First-principles data

Sr2Pd3Ga4Al (P-4m2) by r2SCAN → volume 20.1 Å³/atom
LiCuSe (Pnma) by r2SCAN → mean Bader charge (Li) 0.89 e, mean Bader charge (Cu) 0.26 e, mean Bader charge (Se) -1.16 e
Y2TaPd9 (P4/mmm) by r2SCAN → nearest neighbours (Pd–Pd) 2.74 Å, nearest neighbours (Ta–Pd) 2.74 Å, nearest neighbours (Y–Pd) 2.85 Å
Ho₃CuSiS₇ (P6₃) by r2SCAN → electrons per atom (filled shells, Ho 5d) 1.8, electrons per atom (filled shells, Cu 3d) 9.7, band centre from the valence band top (filled shells, Cu 3d) -1.83 eV, electrons per atom (filled shells, Si 3p) 2.2, electrons per atom (filled shells, S 3p) 4.7, band centre from the valence band top (filled shells, S 3p) -2.85 eV